{"formula": "Ti₅Sb₃", "case": "film, in (101) orientation,, about 7 Å thick, with Hf for the outermost Ti", "xc": "PBEsol", "average nearest-neighbour interatomic distance [angstrom]": 2.731, "distance between the outermost atomic planes [angstrom]": 5.927, "distance from a substituted site to the nearest host atom in the film [angstrom]": 2.839}
{"formula": "NaCl-type CeO", "case": "neutral H interstitial (Hᵢ), 32-atom cell, Ce-rich", "xc": "SevenNet-l3i5 (machine-learned potential)", "formation energy E_f [eV]": 0.42}
{"formula": "Ge₂Si₅C₅Sn₂", "sg": "R3m", "xc": "PBEsol", "remark": "doubtful: it relaxed to a cell whose proportions differ from the given one's by over 8%", "DOS near E_F (about ±0.4 eV) [states/eV per atom]": 0.146}
{"formula": "AgRhF4", "sg": "P21/c", "case": "neutral Ag-on-Rh antisite, 24-atom cell", "xc": "DD-PBE0", "remark": "doubtful: the moment doesn't fit the electron count, so bands are partly filled on this k-mesh", "calculated largest eigenvalue gap in the neighborhood of the Fermi level [eV]": 1.367, "calculated energy gap between occupied and unoccupied states [eV]": 0.000, "total spin moment per cell [Bohr magnetons]": 1.499, "largest atomic spin magnetic moment [Bohr magnetons]": 0.532}
{"formula": "Ir7Pt", "sg": "Fm-3m", "case": "neutral Ir vacancy (next to 10 Ir and 2 Pt), 32-atom cell", "xc": "r²SCAN+SOC", "DOS near E_F (about ±0.4 eV) [states/eV per atom]": 1.016}
{"formula": "Ca₂NiAuN", "sg": "P4/mmm", "xc": "r²SCAN", "DOS near E_F (about ±0.4 eV) [states/eV per atom]": 0.473}
{"formula": "HfZr₃WC₅", "sg": "R3m", "case": "Nb-for-Hf substitution (Nb_Hf), 1 in 4", "xc": "PBEsol", "remark": "doubtful: the cells may differ in a second way, such as a distortion that only some of them made, so their differences needn't come from the stated change", "DOS near E_F (about ±0.4 eV) [states/eV per atom]": 0.228}
{"formula": "La₆SnGe", "sg": "P4/mmm", "case": "neutral Ge monovacancy (V_Ge), 32-atom cell, from the pure elements", "xc": "r²SCAN", "formation energy E_f [eV]": 3.27}